Simulation summary

## Si3N4/Al0.25Ga0.75N structure with polar interfaces, Si atom (bonded to 4 N at 1.66 to 1.87 Å; 1.8 Å from the defect's centre; 2.9 Å into the amorphous Si3N4 from the interface at the N face (000-1) of Al0.25Ga0.75N) at an N vacancy (charge +1; 2.3 Å into the amorphous Si3N4 from the interface at the N face (000-1) of Al0.25Ga0.75N) in a stack
PBEsol ΔSCF on HSE06 geometries results
remark: atoms' shifts narrowly missed their lab check; one small model of the interface; includes a wider rearrangement of the stack; a bond of the stack has broken; a lower structure may be missing; the frozen core made Si's shifts 12% too large in test molecules
core-level Si 2p binding-energy shift (relative to the mean line inside the amorphous Si3N4 without the defect): 0.22 eV
initial-state part of the Si 2p shift (relative to the mean line inside the amorphous Si3N4 without the defect): 0.19 eV
final-state (screening) part of the Si 2p shift (relative to the mean line inside the amorphous Si3N4 without the defect): 0.03 eV

## Si4O5N2 film on the Si(001) substrate, Si atom (bonded to 1 H at 1.50 Å, 1 O at 1.64 Å and 2 Si at 2.36 to 2.39 Å; 3.1 Å from the defect's centre; 1.0 Å into the Si from the interface) at a regular Si-Si bond with added 2 H (charge 0; 1.0 Å into the Si from the interface) in a stack
r2SCAN ΔSCF on HSE06 geometries results
remark: atoms' shifts narrowly missed their lab check; one small model of the interface; a bond of the stack has broken; the frozen core made Si's shifts 12% too large in test molecules
core-level Si 2p binding-energy shift (relative to the same atom without the defect): -0.08 eV

## model 3 of the SiO2/Si(001) interface, Si atom (bonded to 3 O at 1.61 to 1.62 Å and 1 Cl at 2.03 Å; bonded to the added Cl; 3.7 Å into the amorphous SiO2 from the interface) at an O dangling bond (backed by one Si) with Cl in place of the O (charge 0; 5.5 Å into the amorphous SiO2 from the interface) in a stack
r2SCAN ΔSCF on HSE06 geometries results
remark: atoms' shifts narrowly missed their lab check; one small model of the interface; the frozen core made Si's shifts 12% too large in test molecules; includes this model's interface dipole
core-level Si 2p binding-energy shift (relative to the mean line inside the Si without the defect): 4.29 eV

## o-Hf0.5Zr0.5O2(100) on a-SiO2, Si atom (bonded to 4 O at 1.59 to 1.80 Å; 2.7 Å from the defect's centre; 4.5 Å into the amorphous SiO2 from the interface) at an O vacancy (charge +2; 5.7 Å into the amorphous SiO2 from the interface) in a stack
r2SCAN ΔSCF on HSE06 geometries results
remark: atoms' shifts narrowly missed their lab check; one small model of the interface; the alloy is an ordered stand-in; includes a wider rearrangement of the stack; the frozen core made Si's shifts 12% too large in test molecules
core-level Si 2p binding-energy shift (relative to the same atom without the defect): 1.26 eV

## a-HfO2/a-SiO2 stack, Si atom (bonded to 4 O at 1.61 to 1.67 Å; 3.8 Å from the defect's centre; 0.8 Å into the amorphous SiO2 from the interface) at interstitial O (charge +2; 1.8 Å into the amorphous HfO2 from the interface) in a stack
HSE06 ΔSCF results
remark: atoms' shifts narrowly missed their lab check; one small model of the interface; includes a wider rearrangement of the stack; atoms move off their sites; the frozen core made Si's shifts 12% too large in test molecules
core-level Si 2p binding-energy shift (relative to the mean line inside the amorphous SiO2 without the defect): 0.72 eV

## SiO2/4H-SiC structure with polar interfaces, Si atom (bonded to 3 O at 1.64 to 1.66 Å and 1 Si at 2.59 Å; 1.9 Å from the defect's centre; 2.1 Å into the amorphous SiO2 from the interface at the Si face (0001) of 4H-SiC) at an O vacancy with added F (charge -1; 0.8 Å into the amorphous SiO2 from the interface at the Si face (0001) of 4H-SiC) in a stack
HSE06 ΔSCF results
remark: atoms' shifts narrowly missed their lab check; one small model of the interface; the passivant doesn't stay bonded at the defect; the frozen core made Si's shifts 12% too large in test molecules; includes this model's interface dipole
core-level Si 2p binding-energy shift (relative to the mean line inside the 4H-SiC without the defect): 1.00 eV

## HfO2/SiO2 on Si0.75Ge0.25(001) pseudomorphically strained to Si, Si atom (bonded to 1 O at 1.62 Å, 1 F at 1.78 Å, 1 Si at 2.35 Å and 1 Ge at 2.44 Å; bonded to the added F; 0.3 Å into the Si0.75Ge0.25 from the Si0.75Ge0.25/SiO2 interface at the channel's upper face) at an O vacancy with added F (charge +1; at the Si0.75Ge0.25/SiO2 interface at the channel's upper face) in a stack
r2SCAN ΔSCF on HSE06 geometries results
remark: atoms' shifts narrowly missed their lab check; one small model of the interface; the alloy is an ordered stand-in; a final state kept from drawing electrons into an empty level; the frozen core made Si's shifts 12% too large in test molecules
core-level Si 2p binding-energy shift (relative to the mean line inside the Si0.75Ge0.25 without the defect): 3.00 eV

## SiO2/GaN structure with polar interfaces, Si atom (bonded to 3 O at 1.62 to 1.65 Å and 1 Ga at 2.48 Å; 1.7 Å from the defect's centre; 1.7 Å into the amorphous SiO2 from the interface at the Ga face (0001) of GaN) at an O vacancy (charge 0; 0.7 Å into the amorphous SiO2 from the interface at the Ga face (0001) of GaN) in a stack
PBEsol ΔSCF on HSE06 geometries results
remark: atoms' shifts narrowly missed their lab check; one small model of the interface; the frozen core made Si's shifts 12% too large in test molecules
core-level Si 2p binding-energy shift (relative to the mean line inside the amorphous SiO2 without the defect): -1.46 eV
initial-state part of the Si 2p shift (relative to the mean line inside the amorphous SiO2 without the defect): -0.45 eV
final-state (screening) part of the Si 2p shift (relative to the mean line inside the amorphous SiO2 without the defect): -1.01 eV